Calculated properties

| formula | symmetry | functional | remark | mixing enthalpy with respect to P2/m K₂AcScSe₄ and P2/m Ag₂AcScSe₄ [meV per atom] |
|---|---|---|---|---|
| monoclinic KAgAcScSe₄ | P2/m, monoclinic | r2SCAN+SOC | doubtful: the cell and its end members may not have kept one structure | -0.646 |